With hybrid DFT (HSE06), we obtain for Sr7CrTi6Ir2O24 in Cm (remark: the magnetic order is undecided) a max. atomic moment of 2.39 μB, a magnetisation μ0M of 0.05 T and an energy advantage of parallel spin alignment over the best alternative arrangement of -2 meV per magnetic atom.